Calculations on NbW2MoSe8 [P-6m2] (-4.5% biaxial strain in the (0001) plane, other dimensions held) with GGA-PBE yield a N(E) within ~0.4 eV of EF of 0.257 states/eV per atom.

With r²SCAN+rVV10, we obtain for W2MoReS8 [Pm, No. 6] a N(E) within ~0.4 eV of EF of 0.285 states/eV per atom.